DFT results

alpha-quartz SiO2 [P3221], N on O's site next to interstitial H, charge -1, spin 1/2, about C1 symmetry | DD-PBE0 on HSE06 geometries (remark: this charge is never the stable one) | total hydrogen spin population: 0.29 electrons | total nitrogen spin population: 0.09 electrons | total oxygen spin population: 0.31 electrons | total silicon spin population: 0.32 electrons
beta-Si3N4, nearest-neighbor H_{i}–Ti_{Si} pair, Q = 0, S = 1/2, point group ~Cs | DD-PBE0 on HSE06 geometries | total hydrogen spin population: 0.01 electrons | total nitrogen spin population: 0.07 electrons | total silicon spin population: 0.05 electrons | total titanium spin population: 0.86 electrons
Si, nearest-neighbor H_{i}–Pd_{Si} pair, defect charge 0, electron spin 1/2, point symmetry ~C1 | PBEsol on HSE06 geometries | total hydrogen spin population: 0.02 electrons | total palladium spin population: 0.15 electrons | total silicon spin population: 0.82 electrons
zircon-type HfSiO4, nearest-neighbor H_{i}–V_{O} pair, defect charge -2, electron spin 1/2, point symmetry ~C1 | PBEsol on HSE06 geometries | total hydrogen spin population: 0.11 electrons | total hafnium spin population: 0.53 electrons | total oxygen spin population: 0.25 electrons | total silicon spin population: 0.11 electrons
Si2N2O [Cmc2_1], nearest-neighbor H_{i}–V_{N} pair, defect charge +1, electron spin 1/2, point symmetry ~C1 | HSE (remark: this charge is never the stable one) | total hydrogen spin population: 0.21 electrons | total nitrogen spin population: 0.20 electrons | total oxygen spin population: 0.07 electrons | total silicon spin population: 0.52 electrons
ferroelectric orthorhombic HfO2, point defect H_{i}, defect charge 0, electron spin 1/2, point symmetry ~C1 | r2SCAN on HSE06 geometries (remark: this charge is never the stable one; the electron may be partly the host's own) | total hydrogen spin population: 0.27 electrons | total hafnium spin population: 0.39 electrons | total oxygen spin population: 0.33 electrons
hexagonal La2O3 [P-3m1], point defect H_{i}, q = 0, S = 1/2, approximately D3d symmetry | PBEsol on HSE06 geometries (remark: this charge is never the stable one) | total hydrogen spin population: 0.55 electrons | total lanthanum spin population: 0.03 electrons | total oxygen spin population: 0.42 electrons
ordered Hf0.5Zr0.5O2 [Pc], nearest-neighbor H_{i}–H_{i} pair, polar orthorhombic phase, alternating Hf/Zr (001) layers, charge state -1, S = 1/2, approximately C1 symmetry | HSE (remark: this charge is never the stable one) | total hydrogen spin population: 0.31 electrons | total hafnium spin population: 0.04 electrons | total oxygen spin population: 0.19 electrons | total zirconium spin population: 0.46 electrons